Formula, Space group, Case, Theory, Remark, Result
Pb2ZrTiO6, R3m, "Er on Pb's site, on the 3a site with 9 O neighbours at a mean 2.77 Å", HSE06, a further charge may be stable; this method missed its lab check, most positive stable charge state 1 e; lower end of the stable charge-state range 0.00 e
InAl3P4, P-43m, "fluorine in an interstitial position, an ordered alloy", DD-RSH-CAM, a lower state may be missing; this method missed its lab check, most positive stable charge state 1 e; lower end of the stable charge-state range -1 e
GaAl3P4, P-43m, "lithium replacing aluminum, an ordered alloy", DD-RSH-CAM, -, most positive stable charge state 4 e; lower end of the stable charge-state range -2 e
Al4Sb3As, P-43m, "fluorine in an interstitial position, an ordered alloy", r²SCAN+rVV10 with HSE06 band edges, a lower state may be missing, most positive stable charge state 1 e; lower end of the stable charge-state range -1 e
Ge4SeS3, P-1, "arsenic replacing selenium, an ordered alloy", r²SCAN+rVV10 with HSE06 band edges, this method missed its lab check, most positive stable charge state 0.00 e; lower end of the stable charge-state range -1 e
zinc-blende boron phosphide, F-43m, rhenium replacing boron, r²SCAN with HSE06 band edges, -, most positive stable charge state 1 e; lower end of the stable charge-state range 0.00 e
zeta-niobium pentoxide, -, sodium replacing niobium, r²SCAN with HSE06 band edges, a further charge may be stable, most positive stable charge state 0.00 e; lower end of the stable charge-state range -4 e
Al8SbAs7, F-43m, "strontium replacing aluminum, an ordered alloy, on the 16e site with 4 As neighbours at a mean 2.48 Å", r²SCAN with HSE06 band edges, a further charge may be stable; this method missed its lab check, most positive stable charge state 0.00 e; lower end of the stable charge-state range -1 e
cubic strontium titanate, Pm-3m, rhodium replacing strontium, HSE06, a charge may not be stable; a further charge may be stable, most positive stable charge state 3 e
α-gallium oxide, R-3c, manganese in an interstitial position, HSE06, a lower state may be missing; a further charge may be stable; this method missed its lab check, most positive stable charge state 4 e; lower end of the stable charge-state range 0.00 e
indium nitride (InN), -, strontium replacing indium, r²SCAN with HSE06 band edges, this method missed its lab check, most positive stable charge state 0.00 e; lower end of the stable charge-state range -1 e
indium antimonide (InSb), -, silver replacing indium, r²SCAN+rVV10 with HSE06 band edges, a further charge may be stable; this method missed its lab check, most positive stable charge state 0.00 e
rhombohedral bismuth telluride, R-3m, lead replacing bismuth, r²SCAN+rVV10 with HSE06 band edges, this method missed its lab check, most positive stable charge state 0.00 e; lower end of the stable charge-state range -1 e
BN, F-43m, Bi on B's site, DD-RSH-CAM, -, most positive stable charge state 2 e; lower end of the stable charge-state range 0.00 e
zirconium silicate (ZrSiO4), I4_1/amd, carbon replacing silicon, r²SCAN with HSE06 band edges, a further charge may be stable, most positive stable charge state 2 e; lower end of the stable charge-state range 0.00 e
lead zirconate (PbZrO3), Pbam, cadmium replacing zirconium, HSE06, a further charge may be stable, most positive stable charge state 0.00 e; lower end of the stable charge-state range -2 e
Mg3CdTe4, P-43m, "interstitial Al, an ordered alloy", HSE06, a lower state may be missing; a further charge may be stable; this method missed its lab check, most positive stable charge state 3 e; lower end of the stable charge-state range -1 e
ferroelectric lithium tantalate, R3c, palladium in an interstitial position, HSE06, a further charge may be stable; a lower state may be missing; the guest may have taken a host atom's site; this method missed its lab check, most positive stable charge state 4 e; lower end of the stable charge-state range 0.00 e
Bi3SbTe6, R-3m, "oxygen in an interstitial position, an ordered alloy", HSE06, a charge may not be stable; a lower state may be missing; this method missed its lab check, most positive stable charge state 0.00 e; lower end of the stable charge-state range -2 e
BiSbTe3, P2/m, "Ge on Bi's site, an ordered alloy", HSE06, this method missed its lab check, most positive stable charge state 0.00 e; lower end of the stable charge-state range -1 e
HfZrO4, P-1, "Er on Zr's site, an ordered alloy", DD-RSH-CAM, a charge may not be stable; a further charge may be stable; this method missed its lab check, most positive stable charge state 1 e
MgZn7Se8, F-43m, "tantalum replacing zinc, an ordered alloy, on the 4b site with 4 Se neighbours at a mean 2.47 Å", HSE06, a further charge may be stable, most positive stable charge state 3 e; lower end of the stable charge-state range 0.00 e
zinc-blende cadmium sulfide, F-43m, palladium in an interstitial position, HSE06, a lower state may be missing; a further charge may be stable; a charge may not be stable; this method missed its lab check, most positive stable charge state 2 e
MgZn3Se4, P-43m, "nitrogen in an interstitial position, an ordered alloy", r²SCAN with HSE06 band edges, a lower state may be missing, most positive stable charge state 1 e; lower end of the stable charge-state range -1 e